We ran DFT-PBEsol on a neutral missing Si atom (VSi) in 2H-CSi (supercell of 48 atoms, under carbon-rich conditions) (remark: doubtful: it includes the strain energy of another functional's geometry) and found that its E_form is 7.83 eV.

We ran optB88-vdW on a neutral missing S atom (VS) (next to 4 Cd) in Cd₅HgS₂Se₄ (space group P3m1) (pure-element reservoirs, 36-atom supercell) (remark: doubtful: it includes the strain energy of another functional's geometry) and found that its E_form is 2.82 eV.